Simulation summary

Calculations on TaNbW6 (P4/mmm) with mBEEF yield an energy of formation of -0.09 eV per atom.
Calculations on monoclinic MgGa4O7 (C2/c) (under 1.5 GPa pressure) with HSE06 yield a calculated band gap of 4.57 eV.
With vdW-DF-cx, we obtain for cubic Co4Ti3Al (Im-3m) a volume of 12.4 Å³ per atom.
With SevenNet-l3i5 (machine-learned potential), we obtain for Mg2LaZn2 (I4/mmm) a lowest optical phonon at the zone centre (negative if imaginary) of 63.66 cm⁻¹.
Calculations on cubic ordered Sr0.75Ca0.25O (Pm-3m) (+0.5% strain applied along the [001] axis) with PBEsol (remark: without LO-TO splitting) yield a top optical phonon of 339 cm⁻¹.
With LDA, we obtain for tetragonal Ca2Sn2GeP (P4mm) a density of states within about 0.2 eV of the Fermi level of 0.424 states/eV per atom.
With r2SCAN, we obtain for tetragonal LaNiO2 (P4/mmm) (under biaxial strain of -2% in the (100) plane) (remark: doubtful; without LO-TO splitting) a top optical phonon of 611 cm⁻¹.
Calculations on tetragonal La5YAu4Cd2 (I4mm) with AM05 yield a calculated band gap of 0.00 eV.
With rVV10, we obtain for rhombohedral CdGa2Te4 (R-3m) a density of states within about 0.2 eV of the Fermi level of 0.265 states/eV per atom.
With HSE06, we obtain for LaEuPo2 (P4/mmm) (remark: doubtful) an energy of mixing from EuPo and LaPo in the Fm-3m structure of 8.079 meV/atom.
With PET-OMAD-S (machine-learned potential), we obtain for tetragonal BaMgCuAs2 (I-4m2) a shear modulus (Hill average) of 29.36 GPa, a Young's modulus (Hill average) of 74.29 GPa, an elastic constant C11 of 106.1 GPa, an elastic constant C12 of 25.05 GPa, an elastic constant C13 of 36.95 GPa and an elastic constant C33 of 69.31 GPa.
Calculations on monoclinic SnPbGe3Si3 (Pm) (under biaxial strain of +1% in the (001) plane) with PBEsol yield a volume of 25.1 Å³ per atom.
With PBEsol, we obtain for tetragonal Ca2SeH2 (I4/mmm) a calculated smallest direct gap of 2.168 eV.
With r2SCAN, we obtain for rhombohedral ordered In0.5Al0.5Sb (R3m) (same cell size and shape as InGaSb2) a mean distance to the nearest neighbour of 2.720 Å and a mean distance from the Al site to its 4 nearest neighbours of 2.707 Å.
With PBEsol, we obtain for tetragonal AgInCl4 (I-4) (under 1.5 GPa pressure) a calculated band gap of 2.21 eV.
Calculations on tetragonal ordered Ga0.4Al0.6Bi (I-4m2) with r2SCAN+SOC yield an energy of formation of 0.03 eV per atom.